LAK on r²SCAN geometries gives an In atom (bonded to 6 O at 2.08 to 2.36 Å) (the higher in coupling of 2 such) in indium gallium oxide (amorphous, 2 In per 1 Ga) (defect-free, quenched sample 4) (remark: such values missed their lab check, which had only other elements; a learned potential made the glass; the sign means little, as η is near 1) a ¹¹⁵In quadrupolar coupling constant C_Q of 131 MHz.
r²SCAN with semicore states predicts that an O atom (bonded to 1 In and 2 Zn at 1.92 to 2.02 Å) in amorphous oxide with a metal composition of In:Ga:Zn = 2:3:1 (defect-free, quenched sample 4) (remark: such values missed their lab check; a learned potential made the glass) has a nuclear quadrupole coupling constant C_Q of ¹⁷O of 4.39 MHz.
TASK gives Al substituting for Hf near the a-HfO2/a-Al2O3 interface (5.5 Å into the amorphous HfO2 from interface 2, at a site bonded to 6 O) (remark: one site in one model; a metastable level in HSE06; the glass itself may hold the carrier; the same calculation in HSE06 missed its lab check) a 0/-1 CTL referenced to the VBM of amorphous HfO2 of 0.03 eV.
DFT-r2SCAN predicts that an O atom (bonded to 3 Ga; 3.93 Å from the defect) at an O vacancy (charge 0; the missing O was bonded to 3 Ga; nearest metals Ga at 1.5 Å, Ga at 1.6 Å, Ga at 2.1 Å, Ga at 3.6 Å and Ga at 3.7 Å) in gallium zinc oxide (amorphous, 5 Ga per 1 Zn) (remark: not checked against measurements; a learned potential made the glass; with the core hole its sign may differ) has an initial-state ΔBE(O 1s) vs. the O mean in the defect-free film of -0.21 eV and a defect-induced initial-state shift in the O 1s binding energy of the same atom of 0.06 eV.
B3LYP-D4/C-PCM gives the second intermediate (INT2) in Si-N bond cleavage by H2F3⁻(aq) in silicon nitride represented by the cluster Si(NHSiH3)(NH2)2-NHSiH3 (3 further explicit waters, etchant at 1 mol/L, associative path; at this point: adduct) a Si–N(leaving group) distance of 1.724 Å, a Si–F distance to the incoming group of 1.731 Å and a bond angle between the newly attached and departing groups of 91 degrees.
DFT-r2SCAN gives an ordered alloy with Ir substituting for 1 of 16 Cu atoms in Cu (space group Fm-3m, No. 225) (neutral Cu15Ir cell of symmetry Im-3m, in tension along [110], other stresses relaxed) a lateral strain in the [001] direction at 8.8% elongation of -8.8 % and a lateral strain in the [001] direction at 10% elongation of -10.6 %.
DFT-PBEsol gives the band of the antisymmetric N-H stretch of weakly hydrogen-bonded NH2 bonded to Si (2 modes per cell) at the reacting site after the step N-H* + Mo(NtBu)2(NMe2)2 → N-Mo(NtBu)2(NMe2)* + HNMe2 on β-Si3N4(0001) (NH2: 6.0 nm⁻², NH: 6.0 nm⁻²) (1.5 nm² cell) (remark: the product may have lower forms) an average interatomic distance in the bonds that stretch of 1.022 Å.
HSE06 ΔSCF gives an O atom (bonded to 3 Al at 1.71 to 1.87 Å; 1.8 Å from the defect's centre; 1.5 Å into the amorphous Al2O3 from the interface) at an O vacancy with added 2 H (charge 0; 2.2 Å into the amorphous Al2O3 from the interface) in a stack of a-Al2O3/a-SiO2 stack (remark: atoms' shifts narrowly missed their lab check; one small model of the interface) an O 1s core-level shift with respect to the mean binding energy in the interior of a-Al2O3 without the defect of -0.19 eV.